| Formula | Space group | Case | Theory | Result |
|---|---|---|---|---|
| ordered In0.5Ga0.25Al0.25P | Cm, No. 8 | -3% equibiaxial strain in (001), other strain components zero | r2SCAN | mean nearest-neighbour distance 2.364 Å; smallest first-neighbour distance of gallium 2.321 Å; longest center-to-vertex distance in the Ga coordination polyhedron 2.341 Å |
| Ga3PAs2 | Cc, No. 9 | +2.25% (010) biaxial strain | r2SCAN | longest center-to-vertex distance in the P coordination polyhedron 2.422 Å; relative change in the (010) interplanar spacing -1.023 % |
| GaTe | - | free-standing 2D crystal | rSCAN | electron affinity 3.78 eV |
| ordered ZrBr2.5Cl1.5 | P1, No. 1 | +2.4% (010) biaxial strain | PBE+D3(BJ) | a 6.522 Å; lattice parameter b 6.479 Å; lattice parameter c 7.948 Å; mass density 3.569 g/cm3; mean nearest-neighbour distance 2.495 Å; smallest first-neighbour distance of chlorine 2.332 Å |
| Ba2AlTaO6 | Fm-3m, No. 225 | - | r²SCAN+rVV10 | Debye temperature from elastic constants 539.0 K |
| ThAl2 | P6/mmm, No. 191 | - | PBEsol | DOS near EF (about ±0.2 eV) 0.242 states/eV per atom; Fermi-surface average of vF 4.419 10⁵ m/s; GH 62.00 GPa; Hill Young's modulus EH 151.8 GPa; elastic stiffness coefficient c11 192.5 GPa; elastic stiffness coefficient c12 49.32 GPa |
| Te4Se5 | P1, No. 1 | P1 configuration, 67% heteroatomic pairs | PBEsol | energy difference ΔE with respect to the P1 arrangement having 89% dissimilar-atom pairs 10.79 meV per atom |
| Ni2AuGe | Fm-3m, No. 225 | - | BLYP | enthalpy of formation 0.06 eV/atom |